Calculated properties

At the r²SCAN level, the (001) surface of SnGe2 (I41/amd) (9.0 Å film, hydrogen-capped) shows a slab thickness between the outermost non-H nuclei of 7.498 Å and a minimum pair distance r<sub>min</sub> (H atoms omitted) of 2.511 Å.